Task: estimate the r2SCAN result for an O atom (bonded to 2 In and 1 Ga; 3.91 Å from the defect) at an O vacancy (charge 0; the missing O was bonded to 3 Ga; nearest metals Ga at 1.5 Å, Ga at 2.0 Å, Ga at 2.1 Å, In at 3.5 Å and Ga at 3.7 Å) in amorphous oxide of In and Ga in the atomic ratio 1:5 (remark: not checked against measurements; a learned potential made the glass; with the core hole its sign may differ).
Answer: initial-state oxygen 1s core-electron binding energy minus its mean value in the film without defects -0.53 eV and O 1s binding energy shift without final-state effects, relative to the same atom in the absence of the defect 0.12 eV

Task: estimate the r2SCAN result for an O atom (bonded to 3 Ga; 2.79 Å from the defect) at an O vacancy holding one H (charge +1; as H on metal; the missing O was bonded to 3 Ga; nearest metals Ga at 1.6 Å, Ga at 1.9 Å, Ga at 2.3 Å, Ga at 3.2 Å and Ga at 3.6 Å) in amorphous oxide of Ga and Zn in the atomic ratio 5:1 (remark: not checked against measurements; a learned potential made the glass; includes a lasting rearrangement of the glass; without the cell's charged background, about 0.2 eV higher per unit of positive charge; with the core hole its sign may differ).
Answer: initial-state oxygen 1s core-electron binding energy minus its mean value in the film without defects 0.29 eV and O 1s binding energy shift without final-state effects, relative to the same atom in the absence of the defect 0.31 eV